Simulation summary

Q: What does PBE give for the (010) surface of Ge2BiSbTe5 (Cm) (6.2 Å film)?
A: The mean nearest-neighbour distance is 2.794 Å, the film thickness (nucleus to nucleus) is 3.616 Å and the min. internuclear distance is 2.711 Å.

Q: What does PBEsol give for the (010) surface of fergusonite LaNbO4 (C2/c) (5.7 Å film)?
A: The mean nearest-neighbour distance is 1.927 Å, the film thickness (nucleus to nucleus) is 4.724 Å and the min. internuclear distance is 1.826 Å.

Task: estimate the r2SCAN+D3(BJ) result for a sheet of CuI (P4/nmm) (2 layers).
Answer: mean nearest-neighbour distance 2.642 Å, vertical height h between the lowest and highest atoms 9.838 Å and average interlayer spacing 6.423 Å

Q: What does r²SCAN give for the (110) surface of RuAl2 (I4/mmm) (13.4 Å film)?
A: The mean nearest-neighbour distance is 2.550 Å, the film thickness (nucleus to nucleus) is 11.11 Å and the min. internuclear distance is 2.504 Å.